Computed values

Calculations on a Pca2_1 Hf0.5Zr0.5O2 (101) slab in vacuum (8 cation layers) (polar axis c, Hf and Zr in alternate planes, with 1 × (O replaced by NH) on each face per 37 Å² cell) with r²SCAN+rVV10 (remark: not checked against measurements; it may have no barrier to the lower form; sensitive to the arrangement of H; only metastable) yield a ΔE_vac (P+ surface minus P− surface) of -1.60 eV.